NbNi$_3$ (space group Pmmn) (biaxial ε$_∥$ = +2.4%, (010) plane) was studied in revTPSS, where its density of states within about 0.2 eV of the Fermi energy equals 0.655 states/eV per atom. Experimentally, Pd3Fe (Cu3Au type, Pm-3m) has an ordered moment of 2.72 μB (for Fe, ordered state). Pd$_3$Fe (space group C2/m) was studied in PBE, where its density of states within about 0.2 eV of the Fermi energy equals 0.910 states/eV per atom, its average v$_F$ equals 3.287 10⁵ m/s, its spin polarization ratio near the Fermi energy equals -66.20 % and its largest atomic spin magnetic moment equals 3.313 μB. MgZnSnGeO6 (space group R3, no. 146) (external pressure of 6 GPa) was studied in HSE06@PBE, where its calculated minimum direct band gap equals 4.609 eV. FeTeS (space group P2$_1$/c) was studied in PBEsol (remark: doubtful), where its density of states within about 0.4 eV of the Fermi energy equals 0.531 states/eV per atom. Within GFN1-xTB (tight binding), Ga5P2As3 (space group Imm2) (+2% uniaxial strain along [010], other dimensions held) is found to have a total energy per atom referenced to zero strain of 3.172 meV per atom and a uniaxial tensile stress (negative in compression) of 2.118 GPa. Experimentally, unstrained SiC (3C, F-43m) has a smallest direct gap of 5.8 eV (X5v-X1c critical point transition, assigned with band calculation, reflectivity). 6H-SiC (space group P63mc) (+1.2% biaxial strain in the (11-20) plane) was studied in PBE0@PBE, where its calculated minimum direct band gap equals 4.758 eV. SnSi$_2$O$_6$ (space group C2) (at 1.5 GPa) was studied in HSE06@PBE, where its calculated E$_{gap}$ equals 5.31 eV. Within PET-OMAD-S (machine-learned potential), ordered Ge$_{0.9}$Si$_{0.1}$ (space group I-4m2) (sheared by +2.25% between the [100] and [001] axes) (remark: without LO-TO splitting) is found to have a highest Γ-point phonon frequency of 382 cm⁻¹. Within LAK, LaTaO$_4$ (space group P-4m2) (lattice fixed to that of LuTaO$_4$) is found to have a reciprocal of the direction-averaged inverse hole effective mass of 1.145 mₑ. Within PBEsol, TaGe$_2$Sb (space group R3m) is found to have a density of 9.220 g/cm3, an average nearest-neighbour interatomic distance of 2.635 Å, a unit cell dimension a of 3.672 Å, a lattice parameter c of 20.73 Å and a mean distance d$_{avg}$ of the 7 nearest atoms from the Ta site of 2.760 Å. A freestanding sheet of SnS$_2$ was studied in PBE, where its ionization energy equals 6.82 eV. Within r²SCAN, Bi$_2$CuSn (space group Pm) is found to have a density of states within about 0.2 eV of the Fermi energy of 0.494 states/eV per atom. Within vdW-DF, InBN$_2$ (space group P3m1) is found to have a formation energy of 0.04 eV per atom. Al2GeO4F2 (space group Pnma) was studied in vdW-DF-C09, where its calculated minimum direct band gap equals 4.304 eV. Experiment gives Ir (Fm-3m) a shear modulus of 210 GPa (fcc), a Young's modulus of 520 GPa (291 K), a C11 of 580 GPa (fcc, 298 K), a C12 of 242 GPa (single crystal, 300 K), a C44 of 256 GPa (fcc, 298 K) and a Poisson's ratio of 0.26 (fcc, 293 K). Within CHGNet 0.3.0 (machine-learned potential), fcc Ir is found to have a shear modulus (VRH average) of 76.30 GPa, an E$_{VRH}$ of 213.4 GPa, an elastic tensor component C$_{11}$ of 432.1 GPa, an elastic tensor component C$_{12}$ of 309.5 GPa, an elastic tensor component C$_{44}$ of 88.31 GPa and a Poisson's ratio (Voigt–Reuss–Hill average) of 0.399. Al$_3$PAs$_2$ (space group Cc) was studied in PET-OMAD-S (machine-learned potential), where its volume per atom equals 22.0 Å^3/atom. GdB$_3$C$_3$ (space group R3m) was studied in PBEsol, where its volume per atom equals 9.8 Å^3/atom. Within PBE, NbTiCr$_2$N$_2$ (space group P4mm) is found to have a volume per atom of 10.8 Å^3/atom. Y$_2$AlN$_3$ (space group P-3m1) (at 10 GPa) was studied in r²SCAN, where its calculated E$_{gap}$ equals 0.74 eV. Within PBEsol, AgCuIn (space group Cm) (biaxial ε$_∥$ = +3%, (001) plane) is found to have a density of states within about 0.4 eV of the Fermi energy of 0.249 states/eV per atom and a ⟨σ$_∥$⟩ (tension positive) of 1.324 GPa. ordered Hf$_{0.5}$Zr$_{0.5}$N (space group P4/mmm) was studied in PET-OMat-S (machine-learned potential) (remark: without LO-TO splitting), where its highest Γ-point phonon frequency equals 486 cm⁻¹. A sheet of Mo2SSe3 was studied in r²SCAN (remark: without LO-TO splitting), where its highest Γ-point phonon frequency equals 412 cm⁻¹. PbSnO$_2$ (space group P4/nmm) (biaxial ε$_∥$ = -1.6%, (001) plane) was studied in PBE+D3(BJ), where its unit cell dimension a equals 3.869 Å, its lattice parameter c equals 10.01 Å, its density equals 7.937 g/cm3, its average nearest-neighbour interatomic distance equals 2.278 Å, its shortest bond length from Pb to its first coordination sphere equals 2.303 Å and its longest Pb–neighbour distance in the first coordination sphere equals 2.303 Å. Within r²SCAN, orthorhombic perovskite SrZrO$_3$ (space group Pnma) (under uniaxial strain of -3% in the [010] direction, other dimensions fixed) is found to have a total energy per atom referenced to zero strain of 12.53 meV per atom and a uniaxial tensile stress (negative in compression) of -9.570 GPa.